DFT results

r²SCAN predicts that Sc$_2$PtPd in P4/mmm, No. 123 has a density of states within about 0.4 eV of the Fermi energy of 0.605 states/eV per atom.
r2SCAN+SOC gives a substitutional vanadium impurity at the Ta site in TaNi in P4/nmm, No. 129 (1/16 substitution) a density of states within about 0.4 eV of the Fermi energy of 0.534 states/eV per atom.
HSE12 gives a (100)-oriented film of Ag$_5$Al$_3$ (~9 Å slab cut parallel to {103} of the tetragonal parent structure, with Cu occupying the outermost Ag sites) a calculated band gap E$_g$ of 0.00 eV.
SOGGA gives a neutral As-site vacancy (site 3 of 4) in In$_7$GaP$_2$As$_6$ in Pmm2, No. 25 (simulation box of 32 atoms) a calculated energy gap between occupied and unoccupied states of 0.000 eV.
HSE predicts that the (100) surface of IrCo7Ni2 in C2/m (6.2 Å film) has a work function of 4.22 eV.
r²SCAN predicts that a (101)-oriented Hf$_2$MnB$_2$ surface in P4/mbm, No. 127 (film 7.3 angstroms in thickness) has a total magnetic moment per atom of 0.30 μB/atom.
GGA-PBEsol predicts that Sc5Al3 in P4/mmm (remark: without LO-TO splitting) has a highest optical phonon frequency at Γ of 289 cm-1.
r²SCAN gives As substituting for Bi in BaPd4BiP2 in P4/mmm (1 in 4) a ΔE$_{sub}$ of -0.08 eV.
vdW-DF2 gives a (010)-oriented double perovskite Ca$_2$FeReO$_6$ surface (film 8.3 angstroms in thickness) (remark: doubtful) a density of states within about 0.2 eV of the Fermi energy of 0.288 states/eV per atom, a spin polarisation near the Fermi level of -27.25 % and a maximum local spin moment of 3.172 μB.
SG4 gives a (110)-oriented film of Ta$_2$AuAl (thickness ≈ 8 Å, Ga substituted for the outermost Al) a density of states within about 0.2 eV of the Fermi energy of 0.800 states/eV per atom.
HSE predicts that a (11$\bar{2}$0)-oriented Cd$_2$STe surface in R3m, No. 160 (film 8.7 angstroms in thickness) has a calculated lowest direct band-gap energy E$_{dir}$ of 2.248 eV.
SevenNet-0 (machine-learned potential) gives Ta$_2$GaC in R3m, No. 160 a heat of formation of -0.54 eV/atom.
HSEsol predicts that Er substituting for Al (site 1 of 2) in In3Ga3Al2As8 in Cm (1 in 6) has a calculated largest energy gap near the Fermi level of 0.592 eV, a calculated energy gap between occupied and unoccupied states of 0.592 eV, a total spin magnetic moment of the cell of 3 μB and a maximum local spin moment of 2.976 μB.
HSE predicts that a neutral Cu-site vacancy (next to 3 Ag and 9 Cu) in Ag$_5$Cu$_4$ in P$\bar{3}$m1, No. 164 (simulation box of 36 atoms) has a density of states within about 0.4 eV of the Fermi energy of 0.235 states/eV per atom.
DFT-LDA predicts that the (10-10) surface of Sc3ZnAl3Ge2 in P-62m (11.7 Å film) (remark: doubtful: it includes the strain energy of another functional's geometry) has a surface formation energy of 1.39 J/m^2.
r²SCAN predicts that a substitutional O impurity at the B site in Mn$_5$B$_2$Ge in Fmmm, No. 69 (1/8 substitution) has a density of states within about 0.4 eV of the Fermi energy of 0.519 states/eV per atom, a spin polarisation near the Fermi level of 17.43 %, a total spin magnetic moment of the cell of 44.28 μB and a maximum local spin moment of 3.170 μB.
r²SCAN gives Mg3Be3NiO8 in C2/m (remark: doubtful) a conduction-band effective mass of 0.93 m_e.
HSE12s gives a (001)-oriented ZrGa$_2$Al$_3$ surface in C2/c, No. 15 (film 15.6 angstroms in thickness) a calculated band gap E$_g$ of 0.00 eV.
PBEsol+DMFT gives Sb substituting for Al in Ti4AlN3 in P63/mmc (16.7% Sb) a max. long-lived d moment (PM state) of 0.087 μB and a max. instantaneous d moment of 1.556 μB.
HSE predicts that a (311)-oriented L12 FePd$_3$ surface (film 3.5 angstroms in thickness) (remark: doubtful: the cells may be in different spin or electronic states, so their differences needn't come from the stated change) has a total magnetic moment per atom of 1.11 μB/atom.
r2SCAN+SOC predicts that a (100)-oriented LaPd$_2$Sn$_2$ surface in C2/m, No. 12 (film 8.4 angstroms in thickness) has a density of states within about 0.2 eV of the Fermi energy of 0.746 states/eV per atom.
GGA-PBEsol predicts that a substitutional Fe impurity at the In site (site 5 of 6) in In$_8$P$_5$As$_3$ in Cm, No. 8 (1/16 substitution) (remark: doubtful: the moment doesn't fit the electron count, so bands are partly filled on this k-mesh) has a calculated energy gap between occupied and unoccupied states of 0.000 eV.
GGA-PBEsol predicts that a (110)-oriented BaInTaO$_5$ surface in C2/c, No. 15 (film 11.0 angstroms in thickness) has an ionization potential (IP) of 5.41 eV.
r²SCAN predicts that Cs$_2$TaBr$_6$ in Fm$\bar{3}$m, No. 225 has a heat of formation of -1.66 eV/atom.
r²SCAN gives a substitutional Ni impurity at the Al site (next to 8 Al and 4 Ti) in TiAl$_2$ in I4$_1$/amd, No. 141 (1/16 substitution) a ΔE$_{sub}$ of -0.01 eV.
DFT-LDA predicts that a (101)-oriented Rb$_2$TcCl$_2$Br$_4$ surface in I4/mmm, No. 139 (film 5.8 angstroms in thickness) has a density of states within about 0.2 eV of the Fermi energy of 1.297 states/eV per atom.
r²SCAN predicts that a (11$\bar{2}$0)-oriented Cd$_2$HgS$_3$ surface in P3m1, No. 156 (film 6.2 angstroms in thickness) has an electron affinity (EA) of 4.22 eV.
r²SCAN predicts that a (100)-oriented TiPt$_2$Cu surface in I4/mmm, No. 139 (film 7.8 angstroms in thickness) has a mean NN distance of 2.662 Å, a z$_{max}$ − z$_{min}$ of the slab's atomic positions of 6.046 Å and a smallest interatomic separation of 2.635 Å.
PBEsol+DMFT predicts that a (100)-oriented InMnF$_3$ surface in C2/m, No. 12 (film 16.2 angstroms in thickness) (remark: not the ground state) has a max. long-lived d moment (PM state) of 4.917 μB and a max. instantaneous d moment of 4.925 μB.
GGA-PBEsol predicts that Fe$_2$NiAl$_3$ in P4/mmm, No. 123 has an a-axis length of 2.862 Å and a c-axis lattice parameter of 8.449 Å.
GW (G0W0 from r2SCAN) predicts that Pt substituting for Pd in MnPdO4 in P21/c (1 in 6) has a calculated largest energy gap near the Fermi level of 0.864 eV and a calculated energy gap between occupied and unoccupied states of 0.864 eV.
GGA-PBEsol gives a substitutional Pt impurity at the Ni site in Ir$_7$Ni in Fm$\bar{3}$m, No. 225 (1/4 substitution) (remark: doubtful) a total spin magnetic moment of the cell of 2.003 μB and a maximum local spin moment of 0.332 μB.